{"compound": "polar orthorhombic (Pca21) ZrO2 with C on 3.12% of the anion sites and compensating vacancies on 3.12% of the O sites", "system": "Zr32C2O60 supercell, zero stress", "method": "r2SCAN+rVV10", "mean Born effective charge of Zr [e]": 5.31, "mean Born effective charge of O [e]": -2.72, "mean Born effective charge of C [e]": -3.52}